{"compound": "HfZrO4", "space_group": "Pc", "system": "Ta-H pair (Ta_Hf–H_i), net spin moment: 1 μB for charge -1, 0 μB for charge -2, metastable defect configuration for charge -1", "method": "HISS", "generalised configuration coordinate offset ΔQ between the -1 and -2 charge states [amu^½ Å]": 4.86, "largest shift in atomic position between the relaxed -1 and -2 charge states [angstrom]": 0.45}
{"compound": "anatase (TiO2)", "system": "Ti vacancy (V_Ti), net spin moment: 0 μB for charge -2, 1 μB for charge -3, metastable defect configuration for charge -2", "method": "DFT (r2SCAN)", "remark": "one charge is never the lowest (negative U)", "generalised configuration coordinate offset ΔQ between the -2 and -3 charge states [amu^½ Å]": 5.11, "largest shift in atomic position between the relaxed -2 and -3 charge states [angstrom]": 0.99}
{"compound": "wurtzite AlN", "space_group": "P63mc", "system": "As on N's site, net spin 1 μB at charge +3 and 2 μB at charge +2", "method": "HISS", "remark": "the spin is unsure", "generalised configuration coordinate offset ΔQ between the +3 and +2 charge states [amu^½ Å]": 6.33, "largest shift in atomic position between the relaxed +3 and +2 charge states [angstrom]": 0.68}
{"compound": "beta-Ga2O3", "system": "Mg-vacancy pair (Mg_Ga–V_Ga), 4-fold O-coordinated Ga site (mean distance 1.84 Å) and 4-fold O-coordinated Ga site (mean distance 1.84 Å), total magnetic moment 1 μB for q = +1 and 2 μB for q = 0, metastable configuration for q = 0", "method": "DD-r²SCAN", "remark": "the same atoms are lower as another defect; one charge is never the lowest (negative U); the pair isn't bound at some charges", "generalised configuration coordinate offset ΔQ between the +1 and 0 charge states [amu^½ Å]": 4.16, "largest shift in atomic position between the relaxed +1 and 0 charge states [angstrom]": 0.64}